{"formula": "zinc blende gallium monoarsenide", "sg": "F-43m, cubic", "case": "Hf_Ga, charge 0, spin 1/2, about D2 symmetry, nucleus: Hf with 4 As at 2.58 to 2.59 Å, part of the defect and with the most spin", "xc": "HSE06", "remark": "hardly checked against measurements for such a metal; the orbital term is left out, and may be large; the isotropic part lacks core polarization", "¹⁷⁷Hf Fermi contact hyperfine interaction [MHz]": -4.58, "¹⁷⁷Hf anisotropic hyperfine parameter b (A∥ = a + 2b) [MHz]": 9.39}
{"formula": "the aqueous cleavage of the In-Sb bond of In(OH)2(H2O)-SbH2 (a cluster model of InSb) by water", "case": "3 further explicit waters, in pure water, hydrolysis", "xc": "ωB97M-V/C-PCM//B3LYP-D4", "remark": "this method missed its lab check; includes the metal's uptake of water; the metal may hold too few waters", "Gibbs energy of the first transition state relative to the separated reactants (2 In-O bonds form and In-Sb breaks, 25 °C) [kJ/mol]": 94.7, "ΔG(INT) relative to reactants at infinite separation, bond broken, no new group other than water on the metal, 25 °C [kJ/mol]": 85.6, "ΔG(separated reactants → TS2) at 25 °C (H transfer) [kJ/mol]": 105.3, "free energy of the product complex with respect to the isolated reactants at 25 °C [kJ/mol]": 52.9}